Calculated properties

Task: estimate the r²SCAN result for RhPdPt2 (space group P4/mmm, No. 123).
Answer: average Bader charge of Rh 0.22 e, average Bader charge of Pd 0.12 e and average Bader charge of Pt -0.17 e